## unsupported 6-cation-layer HfO2 (101) slab cleaved from the tetragonal P42/nmc phase, indexed on a 3.6 × 3.6 × 5.2 Å cell, with 2 H2O taken up on each face, doped with 1 La for Hf and 1 interstitial H per 45 Å² cell, dopants in the middle layers
r²SCAN on r²SCAN+rVV10 geometries results
remark: not checked against measurements
solution energy E_sol referenced to h-La2O3, H2O and m-HfO2: -0.052 eV per La